Calculated properties

According to PET-MAD-S 1.6 (machine-learned potential), Nb4Mn (I4/m) (+2% biaxial strain in the (001) plane) has a min. optical phonon freq. at Γ (imag. as negative) of 134.5 1/cm.

According to r²SCAN, barium tantalum oxide (Ba$_{5}$Ta$_{4}$O$_{15}$) (P$\bar{3}$m1, #164) (+1.6% [1$\bar{1}$00] uniaxial strain) has a strain-induced change in total energy of 2.232 meV/atom and a uniaxial stress (tension positive) of 3.052 GPa.

According to PBEsol, intermetallic Ni$_{5}$AuSn$_{6}$ (R$\bar{3}$, #148) (-2.25% biaxial strain parallel to (0001), zero out-of-plane strain) has a min. optical phonon freq. at Γ (imag. as negative) of 67.62 1/cm.

At the LAK level, intermetallic Zr$_{2}$Cu$_{2}$GaAl (P$\bar{6}$m2, #187) (cell parameters taken from Zr$_{2}$Pt$_{2}$GaAl) shows a density of states N(E) averaged over approximately E$_{F}$ ± 0.2 eV of 0.668 states/eV per atom.

At the r2SCAN+SOC level, intermetallic BaZn$_{2}$AlSn (I4mm, #107) shows a cell volume per atom of 24.1 A^3/atom.

At the PBEsol level, intermetallic NiCo$_{5}$ (P2/m, #10) shows a min. optical phonon freq. at Γ (imag. as negative) of 129.1 1/cm.

At the rVV10 level, ZrHf$_{2}$SSe$_{5}$ (P3m1, #156) shows a formation enthalpy of -1.36 eV atom⁻¹.

At the SevenNet-0 (machine-learned potential) level, In2Al3As2Sb3 (R3m) (-4.5% biaxial strain in the (0001) plane) shows a min. optical phonon freq. at Γ (imag. as negative) of 25.12 1/cm.

According to r²SCAN, spinel magnesium gallium oxide (Fd$\bar{3}$m, #227) has a mass density of 5.195 g/cm3, a mean nearest-neighbour (NN) spacing of 1.977 Å, a cell length a of 8.351 Å and an average bond length from Mg to its 4 closest atoms of 1.968 Å. Experiment gives it a density of 5.298 g/cm³ (spinel, X-ray density) and a = 8.28 Å (spinel, polycrystal).

At the r²SCAN level, AgBiSTe (R3m, #160) (cell parameters taken from NaBiSTe) (remark: doubtful) shows a direction-averaged optical dielectric constant of 15.14 and a polarization-averaged long-wavelength refractive index of 3.891.

At the HSE06 level, A15 Nb$_{3}$Au shows a density of states N(E) averaged over approximately E$_{F}$ ± 0.2 eV of 1.275 states/eV per atom.

According to PBEsol, MgZnGeS4 (I-4) (-2.4% uniaxial strain along [110]) has a strain-induced change in total energy of 2.480 meV/atom and a uniaxial stress (tension positive) of -1.580 GPa.

At the r2SCAN+SOC level, lithium thallium chloride (Li$_{2}$TlCl$_{3}$) (Immm, #71) shows a hole eff. mass (directional harmonic avg.) of 0.842 m0.

At the SG4 level, CuAlSSe (I212121) shows a formation enthalpy of -0.65 eV atom⁻¹.

At the PBEsol level, AgGaGeSe$_{4}$ (I$\bar{4}$, #82) (-1.2% [100] uniaxial strain) shows a strain-induced change in total energy of 0.364 meV/atom and a uniaxial stress (tension positive) of -0.397 GPa.

At the PBEsol level, trigonal barium silicide (P$\bar{3}$m1, #164) ((11$\bar{2}$0) in-plane biaxial strain of -1.5%) shows a λ$_{ep}$ of 0.443 and an electron mean free path at 300 K of 7.477 nm.